{"compound": "rhombohedral AgMnSe2", "space_group": "R3m, No. 160", "method": "HSE06", "remark": "not the ground state", "N(E) within ~0.4 eV of EF [states/eV per atom]": 0.285, "near-EF spin polarization [%]": 98.74, "largest on-site spin moment [μ_B]": 4.177}